With r2SCAN+rVV10, we obtain for the potassium holmium yttrium selenide K3HoY2Se6 (C2/m, monoclinic) a conduction-band effective mass of 0.53 mₑ.